First-principles data

Ni2Mn3Fe(PO4)6 in P1
functional: r²SCAN+U shifted to the HSE06 gap
static refractive index n(0): 1.95
optical permittivity ε_opt: 3.79
optical constant n at 589 nm: 2.14
double refraction at long wavelengths: 0.059
birefringence at 589 nm: 0.178
direct absorption edge (α = 1 μm⁻¹): 2.20 eV

C₂H₆N₆ in P2₁/c
functional: r²SCAN+rVV10 shifted to the HSE06 gap
static refractive index n(0): 1.71
optical permittivity ε_opt: 2.91
optical constant n at 589 nm: 1.73
double refraction at long wavelengths: 0.208
birefringence at 589 nm: 0.224
Abbe number Vd: 41

CsNpO₂(CO₃) in P6₃/mmc
functional: r²SCAN shifted to the HSE06 gap
static refractive index n(0): 1.67
optical permittivity ε_opt: 2.79
optical constant n at 589 nm: 1.69
double refraction at long wavelengths: 0.121
birefringence at 589 nm: 0.125
Abbe number Vd: 65

RbAgMoO₄ in P2₁/m
functional: r²SCAN shifted to the HSE06 gap
static refractive index n(0): 1.85
optical permittivity ε_opt: 3.43
optical constant n at 589 nm: 1.90
double refraction at long wavelengths: 0.104
birefringence at 589 nm: 0.122
Abbe number Vd: 26

CsLiDy₂S₄ in Cmcm
functional: r²SCAN+rVV10 shifted to the HSE06 gap
static refractive index n(0): 2.25
optical permittivity ε_opt: 5.07
optical constant n at 589 nm: 2.36
double refraction at long wavelengths: 0.046
birefringence at 589 nm: 0.062
Abbe number Vd: 15

C20H26N4O6S2 in P-1
functional: r²SCAN+rVV10 shifted to the HSE06 gap
static refractive index n(0): 1.83
optical permittivity ε_opt: 3.36
optical constant n at 589 nm: 1.96
double refraction at long wavelengths: 0.554
birefringence at 589 nm: 0.796
direct absorption edge (α = 1 μm⁻¹): 3.02 eV

Na2SrSn3O8 in R3m
functional: r²SCAN shifted to the HSE06 gap
static refractive index n(0): 1.78
optical permittivity ε_opt: 3.18
optical constant n at 589 nm: 1.81
double refraction at long wavelengths: 0.065
birefringence at 589 nm: 0.070
Abbe number Vd: 33

Li₄GaAl₃O₈ in R-3m
functional: r²SCAN shifted to the HSE06 gap
static refractive index n(0): 1.71
optical permittivity ε_opt: 2.91
optical constant n at 589 nm: 1.72
double refraction at long wavelengths: 0.033
birefringence at 589 nm: 0.034
Abbe number Vd: 79